When ZrCl₄ on hydroxylated α-cristobalite SiO₂(101) with 4.9 Q3 silanols per nm² (undissociated, 0.61 molecules/nm²) is calculated with RPA@PBEsol//r²SCAN+rVV10 (remark: not checked against measurements), the E_ads (negative for stable adsorption) is -0.84 eV.